First-principles data

compound & system & method & remark & result \\
\hline
non-crystalline In–Ga–Zn oxide with [In]:[Ga]:[Zn] = 1:3:2 & O atom (bonded to 1 Ga and 3 Zn; 3.55 Å from the defect) at interstitial H (charge +1; as a hydroxyl; nearest metals Zn at 2.3 Å, Ga at 2.3 Å, Zn at 2.8 Å, Ga at 2.9 Å and Ga at 3.0 Å) & LAK on r2SCAN geometries & such values missed their lab check; a learned potential made the glass; includes a lasting rearrangement of the glass & ¹⁷O NMR quadrupolar coupling parameter C_Q 2.62 MHz \\
amorphous indium-gallium oxide (1:2 In:Ga) & O atom (bonded to 1 In and 2 Ga; 3.87 Å from the defect) at interstitial H (charge -1; as a hydroxyl; nearest metals Ga at 2.5 Å, Ga at 2.6 Å, In at 2.8 Å, In at 3.0 Å and In at 3.1 Å) & LAK on r2SCAN geometries & such values missed their lab check; a learned potential made the glass; metals trap two of the electrons, and in HSE06 such forms are almost never as stable as charge +1; includes a lasting rearrangement of the glass & ¹⁷O NMR quadrupolar coupling parameter C_Q 5.88 MHz \\
glassy Ga$_{2}$O$_{3}$ & O atom (of a hydroxyl; neighbours Ga at 1.85 Å (which has 5 O), Ga at 2.01 Å (6 O); H at 1.003 Å; 1.0 Å from the defect) at interstitial H (charge -1; as a hydroxyl; nearest metals Ga at 2.4 Å, Ga at 2.5 Å, Ga at 2.7 Å, Ga at 3.3 Å and Ga at 3.3 Å) & DFT-r2SCAN & such values missed their lab check; a learned potential made the glass; metals trap two of the electrons; includes a lasting rearrangement of the glass; the sign means little, as η is near 1 & ¹⁷O NMR quadrupolar coupling parameter C_Q 5.27 MHz; quadrupolar asymmetry parameter η$_{Q}$ 0.90 \\
amorphous gallium-zinc oxide (1:5 Ga:Zn) & O atom (bonded to 2 Ga and 1 Zn; 3.02 Å from the defect) at an O vacancy holding one H (charge +1; as H on metal; the missing O was bonded to 1 Ga and 2 Zn; nearest metals Ga at 1.7 Å, Zn at 1.9 Å, Zn at 2.1 Å, Ga at 3.2 Å and Zn at 3.2 Å) & DFT-r2SCAN & such values missed their lab check; a learned potential made the glass & ¹⁷O NMR quadrupolar coupling parameter C_Q 4.42 MHz; quadrupolar asymmetry parameter η$_{Q}$ 0.84 \\
amorphous gallium-zinc oxide (1:1 Ga:Zn) & O atom (bonded to 2 Ga and 1 Zn; 3.84 Å from the defect) at an O vacancy holding one H (charge +1; as H on metal; the missing O was bonded to 1 Ga and 3 Zn; nearest metals Zn at 2.0 Å, Zn at 2.0 Å, Ga at 2.1 Å, Zn at 2.1 Å and Ga at 3.2 Å) & HSE06 on r2SCAN geometries & such values missed their lab check; a learned potential made the glass & ¹⁷O NMR quadrupolar coupling parameter C_Q 5.02 MHz \\
amorphous In-Ga-Zn oxide (In:Ga:Zn = 3:1:1) & O atom (bonded to 1 In and 2 Ga; to 2 In and 2 Ga without the defect; 3.23 Å from the defect) at an O vacancy (charge 0; the missing O was bonded to 2 In and 1 Ga; nearest metals In at 1.4 Å, Ga at 1.8 Å, In at 2.9 Å, In at 3.3 Å and Zn at 3.5 Å) & DFT-r2SCAN & such values missed their lab check; a learned potential made the glass; includes a lasting rearrangement of the glass & ¹⁷O NMR quadrupolar coupling parameter C_Q 5.16 MHz; quadrupolar asymmetry parameter η$_{Q}$ 0.22 \\
amorphous gallium-zinc oxide (1:2 Ga:Zn) & O atom (bonded to 5 Zn; to 4 Zn without the defect; 3.59 Å from the defect) at an O vacancy holding two H (charge +2; as one H on metal and a hydroxyl; the missing O was bonded to 1 Ga and 3 Zn; nearest metals Ga at 1.7 Å, Zn at 2.1 Å, Zn at 2.3 Å, Zn at 2.9 Å and Ga at 3.4 Å) & HSE06 on r2SCAN geometries & such values missed their lab check; a learned potential made the glass & ¹⁷O NMR quadrupolar coupling parameter C_Q 2.15 MHz \\
non-crystalline In–Ga–Zn oxide with [In]:[Ga]:[Zn] = 2:1:3 & O atom (bonded to 2 In, 1 Ga and 1 Zn at 1.88 to 2.23 Å), pristine, quenched model 5 & DFT-r2SCAN & such values missed their lab check; a learned potential made the glass & ¹⁷O NMR quadrupolar coupling parameter C_Q -1.81 MHz; quadrupolar asymmetry parameter η$_{Q}$ 0.39 \\
non-crystalline In–Ga–Zn oxide with [In]:[Ga]:[Zn] = 2:3:1 & O atom (bonded to 2 In and 2 Ga; 2.66 Å from the defect) at an O vacancy (charge 0; the missing O was bonded to 1 In and 2 Ga; nearest metals In at 1.3 Å, Ga at 1.8 Å, Ga at 2.4 Å, In at 3.3 Å and Zn at 3.5 Å) & LAK on r2SCAN geometries & such values missed their lab check; a learned potential made the glass; the sign means little, as η is near 1 & ¹⁷O NMR quadrupolar coupling parameter C_Q -2.51 MHz \\
amorphous indium-zinc oxide (1:5 In:Zn) & O atom (bonded to 4 Zn; 3.98 Å from the defect) at interstitial H (charge -1; as a hydroxyl; nearest metals Zn at 2.5 Å, Zn at 2.5 Å, Zn at 2.6 Å, Zn at 2.7 Å and In at 2.9 Å) & LAK on r2SCAN geometries & such values missed their lab check; a learned potential made the glass; it may ionize in a larger cell; metals trap two of the electrons, and in HSE06 such forms are almost never as stable as charge +1; includes a lasting rearrangement of the glass & ¹⁷O NMR quadrupolar coupling parameter C_Q -1.67 MHz \\
amorphous In-Zn oxide (In:Zn = 2:1) & O atom (bonded to 1 In and 3 Zn; 3.06 Å from the defect) at interstitial H (charge -1; as H on metal; nearest metals Zn at 1.6 Å, Zn at 1.8 Å, Zn at 2.9 Å, In at 2.9 Å and In at 3.1 Å) & HSE06 on r2SCAN geometries & such values missed their lab check; a learned potential made the glass; usually not the lowest form at this charge; the sign means little, as η is near 1 & ¹⁷O NMR quadrupolar coupling parameter C_Q 2.50 MHz \\
non-crystalline In–Ga–Zn oxide with [In]:[Ga]:[Zn] = 3:2:1 & O atom (bonded to 2 In, 1 Ga and 1 Zn; 3.53 Å from the defect) at an O vacancy with one H 6.8 Å away (charge +1; as H on metal; the missing O was bonded to 2 In, 1 Ga and 1 Zn; the metals nearest to the vacant site are Zn at 1.9 Å, In at 1.9 Å, Ga at 2.3 Å, In at 2.5 Å and In at 3.4 Å) & DFT-r2SCAN & such values missed their lab check; a learned potential made the glass; includes a lasting rearrangement of the glass & ¹⁷O NMR quadrupolar coupling parameter C_Q 2.10 MHz; quadrupolar asymmetry parameter η$_{Q}$ 0.72 \\
amorphous indium-zinc oxide (1:1 In:Zn) & O atom (bonded to 2 In and 2 Zn; 2.88 Å from the defect) at interstitial H (charge -1; as H on metal; nearest metals In at 1.9 Å, Zn at 2.0 Å, In at 2.2 Å, In at 3.0 Å and In at 3.4 Å) & LAK on r2SCAN geometries & such values missed their lab check; a learned potential made the glass; usually not the lowest form at this charge; includes a lasting rearrangement of the glass; the sign means little, as η is near 1 & ¹⁷O NMR quadrupolar coupling parameter C_Q -3.07 MHz \\
amorphous Ga-Zn oxide (Ga:Zn = 2:1) & O atom (neighbours Ga at 1.82 Å (which has 4 O), Ga at 1.92 Å (5 O), Ga at 1.94 Å (4 O); 2.7 Å from the defect) at an O vacancy (charge 0; the missing O was bonded to 2 Ga and 1 Zn; nearest metals Zn at 1.5 Å, Ga at 1.6 Å, Ga at 1.8 Å, Ga at 3.1 Å and Ga at 3.3 Å) & LAK on r2SCAN geometries & such values missed their lab check; a learned potential made the glass & ¹⁷O NMR quadrupolar coupling parameter C_Q 4.34 MHz; quadrupolar asymmetry parameter η$_{Q}$ 0.71 \\
amorphous indium-gallium oxide (1:5 In:Ga) & O atom (bonded to 1 In and 2 Ga; 2.80 Å from the defect) at an O vacancy holding one H (charge +1; as H on metal; the missing O was bonded to 1 In and 2 Ga; nearest metals Ga at 1.7 Å, In at 2.2 Å, Ga at 2.8 Å, Ga at 3.0 Å and Ga at 3.3 Å) & DFT-r2SCAN & such values missed their lab check; a learned potential made the glass; includes a lasting rearrangement of the glass & ¹⁷O NMR quadrupolar coupling parameter C_Q 2.58 MHz; quadrupolar asymmetry parameter η$_{Q}$ 0.48 \\
amorphous indium-gallium oxide (2:1 In:Ga) & O atom (bonded to 2 In and 1 Ga; to 3 In and 1 Ga without the defect; 2.74 Å from the defect) at interstitial H (charge -1; as H on metal; nearest metals In at 1.8 Å, In at 1.9 Å, In at 2.9 Å, In at 3.0 Å and Ga at 3.7 Å) & DFT-r2SCAN & such values missed their lab check; a learned potential made the glass; usually not the lowest form at this charge & ¹⁷O NMR quadrupolar coupling parameter C_Q 5.64 MHz; quadrupolar asymmetry parameter η$_{Q}$ 0.55 \\
amorphous gallium-zinc oxide (5:1 Ga:Zn) & O atom (bonded to 3 Ga at 1.83 to 1.98 Å), pristine, quenched model 8 & DFT-r2SCAN & such values missed their lab check; a learned potential made the glass & ¹⁷O NMR quadrupolar coupling parameter C_Q 6.07 MHz; quadrupolar asymmetry parameter η$_{Q}$ 0.08 \\
amorphous In-Ga oxide (In:Ga = 1:1) & O atom (bonded to 2 In and 1 Ga at 1.86 to 2.12 Å), defect-free, quenched sample 8 & DFT-r2SCAN & such values missed their lab check; a learned potential made the glass & ¹⁷O NMR quadrupolar coupling parameter C_Q 3.62 MHz; quadrupolar asymmetry parameter η$_{Q}$ 0.68 \\
non-crystalline In–Ga–Zn oxide with [In]:[Ga]:[Zn] = 1:4:1 & O atom (bonded to 1 In and 2 Ga; 1.96 Å from the defect) at interstitial H (charge +1; as a hydroxyl; nearest metals Ga at 2.4 Å, Zn at 2.5 Å, Ga at 3.1 Å, Ga at 3.2 Å and Ga at 3.3 Å) & HSE06 on r2SCAN geometries & such values missed their lab check; a learned potential made the glass; includes a lasting rearrangement of the glass & ¹⁷O NMR quadrupolar coupling parameter C_Q -3.75 MHz \\
non-crystalline In–Ga–Zn oxide with [In]:[Ga]:[Zn] = 1:2:1 & O atom (bonded to 2 Ga and 1 Zn at 1.85 to 1.89 Å), pristine, quenched model 7 & HSE06 on r2SCAN geometries & such values missed their lab check; a learned potential made the glass & ¹⁷O NMR quadrupolar coupling parameter C_Q 5.29 MHz \\
amorphous In-Zn oxide (In:Zn = 1:2) & O atom (bonded to 2 In and 2 Zn; 3.67 Å from the defect) at an O vacancy (charge +2; the missing O was bonded to 2 In and 2 Zn; nearest metals Zn at 2.2 Å, In at 2.5 Å, Zn at 2.6 Å, In at 2.6 Å and Zn at 3.3 Å) & DFT-r2SCAN & such values missed their lab check; a learned potential made the glass & ¹⁷O NMR quadrupolar coupling parameter C_Q -2.29 MHz; quadrupolar asymmetry parameter η$_{Q}$ 0.74 \\
glassy InGaZnO$_{4}$ & O atom (bonded to 1 In and 2 Ga; 2.67 Å from the defect) at an O vacancy holding one H (charge -1; as H on metal; the missing O was bonded to 2 In, 1 Ga and 1 Zn; nearest metals In at 1.8 Å, Zn at 1.9 Å, Ga at 2.3 Å, In at 2.6 Å and Zn at 3.0 Å) & HSE06 on r2SCAN geometries & such values missed their lab check; a learned potential made the glass; it may ionize in a larger cell; metals trap two of the electrons, and in HSE06 such forms are almost never as stable as charge +1 & ¹⁷O NMR quadrupolar coupling parameter C_Q 6.24 MHz \\
amorphous indium-zinc oxide (1:3 In:Zn) & O atom (bonded to 1 In and 3 Zn; 2.77 Å from the defect) at an O vacancy holding two H (charge 0; as two H on metals; the missing O was bonded to 1 In and 3 Zn; nearest metals In at 2.0 Å, Zn at 2.1 Å, Zn at 2.1 Å, Zn at 2.3 Å and In at 3.3 Å) & LAK on r2SCAN geometries & such values missed their lab check; a learned potential made the glass & ¹⁷O NMR quadrupolar coupling parameter C_Q 4.48 MHz \\
amorphous indium-zinc oxide (5:1 In:Zn) & O atom (bonded to 4 In at 2.10 to 2.26 Å), pristine, quenched model 7 & DFT-r2SCAN & such values missed their lab check; a learned potential made the glass & ¹⁷O NMR quadrupolar coupling parameter C_Q 2.60 MHz; quadrupolar asymmetry parameter η$_{Q}$ 0.47 \\